Simulation summary

With r²SCAN, we obtain for Mg4Bi2O9 (space group P-3c1, no. 165) a mean linear thermal expansion coefficient at 300 K within the full quasi-harmonic approximation (r2SCAN) of 8.7 10⁻⁶/K and a r²SCAN fraction of the positive part of CTE(300 K) compensated by modes with γi < 0 of 0.00 %.
Calculations on Al5Mn2Ti (space group I4/mmm, no. 139) with r²SCAN yield a mean linear thermal expansion coefficient at 300 K within the full quasi-harmonic approximation (r2SCAN) of 12.8 10⁻⁶/K and a r²SCAN fraction of the positive part of CTE(300 K) compensated by modes with γi < 0 of 0.00 %.
Calculations on orthorhombic ScLaO3 with r²SCAN yield a mean linear thermal expansion coefficient at 300 K within the full quasi-harmonic approximation (r2SCAN) of 7.9 10⁻⁶/K and a r²SCAN fraction of the positive part of CTE(300 K) compensated by modes with γi < 0 of 0.00 %.
Calculations on AlZnAsS (space group R3m, no. 160) with r²SCAN yield a mean linear thermal expansion coefficient at 300 K within the full quasi-harmonic approximation (r2SCAN) of 6.9 10⁻⁶/K and a r²SCAN fraction of the positive part of CTE(300 K) compensated by modes with γi < 0 of 8 %.
With r²SCAN, we obtain for CrMn2O4 (space group C2/c, no. 15) a mean linear thermal expansion coefficient at 300 K within the full quasi-harmonic approximation (r2SCAN) of 5.0 10⁻⁶/K and a r²SCAN fraction of the positive part of CTE(300 K) compensated by modes with γi < 0 of 9 %.
With r²SCAN+rVV10, we obtain for antiperovskite La3InO (space group Pm-3m) a mean linear thermal expansion coefficient at 300 K within the full quasi-harmonic approximation (r2SCAN) of 10.4 10⁻⁶/K and a r²SCAN fraction of the positive part of CTE(300 K) compensated by modes with γi < 0 of 0.00 %.
With r²SCAN, we obtain for Hf3AlN2 (space group P6_3/mmc, no. 194) a mean linear thermal expansion coefficient at 300 K within the full quasi-harmonic approximation (r2SCAN) of 7.3 10⁻⁶/K and a r²SCAN fraction of the positive part of CTE(300 K) compensated by modes with γi < 0 of 0.00 %.
Calculations on HgBeS2 (space group I-42d) with r²SCAN yield a mean linear thermal expansion coefficient at 300 K within the full quasi-harmonic approximation (r2SCAN) of 8.3 10⁻⁶/K and a r²SCAN fraction of the positive part of CTE(300 K) compensated by modes with γi < 0 of 1 %.
With r²SCAN, we obtain for Ga5Cu3Y2 (space group Ibam, no. 72) a mean linear thermal expansion coefficient at 300 K within the full quasi-harmonic approximation (r2SCAN) of 15.4 10⁻⁶/K and a r²SCAN fraction of the positive part of CTE(300 K) compensated by modes with γi < 0 of 0.00 %.
With r²SCAN, we obtain for clinopyroxene CaZnGe2O6 (space group C2/c) a mean linear thermal expansion coefficient at 300 K within the full quasi-harmonic approximation (r2SCAN) of 10.6 10⁻⁶/K and a r²SCAN fraction of the positive part of CTE(300 K) compensated by modes with γi < 0 of 0.00 %.
Calculations on Au2SrF8 (space group I422, no. 97) with r²SCAN yield a mean linear thermal expansion coefficient at 300 K within the full quasi-harmonic approximation (r2SCAN) of 22.7 10⁻⁶/K and a r²SCAN fraction of the positive part of CTE(300 K) compensated by modes with γi < 0 of 1 %.
With r²SCAN, we obtain for SrLaMgRuO6 (space group Pc) a mean linear thermal expansion coefficient at 300 K within the full quasi-harmonic approximation (r2SCAN) of 8.3 10⁻⁶/K and a r²SCAN fraction of the positive part of CTE(300 K) compensated by modes with γi < 0 of 0.00 %.
With r²SCAN, we obtain for TiZr2C3 (space group P-3m1, no. 164) a mean linear thermal expansion coefficient at 300 K within the full quasi-harmonic approximation (r2SCAN) of 6.5 10⁻⁶/K and a r²SCAN fraction of the positive part of CTE(300 K) compensated by modes with γi < 0 of 0.00 %.
With r²SCAN, we obtain for TaZrC2 (space group R-3m, no. 166) a mean linear thermal expansion coefficient at 300 K within the full quasi-harmonic approximation (r2SCAN) of 6.0 10⁻⁶/K and a r²SCAN fraction of the positive part of CTE(300 K) compensated by modes with γi < 0 of 0.00 %.
Calculations on Ti6Ge5 (space group Ibam, no. 72) with r²SCAN yield a mean linear thermal expansion coefficient at 300 K within the full quasi-harmonic approximation (r2SCAN) of 10.8 10⁻⁶/K, a r²SCAN fraction of the positive part of CTE(300 K) compensated by modes with γi < 0 of 0.00 %, a min. directional CLTE (r2SCAN, 300 K) of 5.8 10⁻⁶/K and a largest principal thermal expansion coefficient at 300 K calculated with r2SCAN of 15.8 10⁻⁶/K.